According to ωB97X-D3(BJ), the reactant complex of the gas-phase ligand exchange Hf(N(CH3)2)4 + Al(CH3)3 → Hf(N(CH3)2)3(CH3) + Al(N(CH3)2)(CH3)2 (spin singlet) has a r_Al–N (bond formed during the reaction) of 1.92 Å and an Al-N MBO (bond formed on reaction) of 0.56. According to B3LYP-D4/C-PCM, the TS2 structure on the Al–N cleavage pathway of AlCl2(H2O)-NHAl(OH)2(H2O) (a molecular model of AlN) reacting with HCl in water (3 further explicit waters, etchant at 1 mol/L, its parts already together, a path on which the metal first binds the new group; at this point: Al-N breaks) has a d(Al–N) for the bond to the leaving group of 3.020 Å and a magnitude of the imaginary frequency ν‡ of 112 cm^-1. According to B3LYP-D4/C-PCM, the TS2 structure on the Al–N cleavage pathway of AlCl2(H2O)-NH2 (a molecular model of AlN) reacting with H3PO4 in water (3 further explicit waters, etchant at 1 mol/L, a path on which the metal first binds the new group; at this point: 3 H transfers) has a d(Al–N) for the bond to the leaving group of 2.003 Å and a magnitude of the imaginary frequency ν‡ of 612 cm^-1. According to B3LYP-D4/C-PCM, the TS1 structure for attack of HBr on AlCl2(H2O)-NH2 (a molecular model of AlN) leading to Al–N cleavage in water (3 further explicit waters, etchant at 1 mol/L, its parts already together, a path on which the metal first binds the new group; at this point: Al-Br forms) has a d(Al–N) for the bond to the leaving group of 1.991 Å, a magnitude of the imaginary frequency ν‡ of 38 cm^-1, a forming Al–Br bond distance of 2.971 Å and an entering group–reaction centre–leaving group angle of 81 °.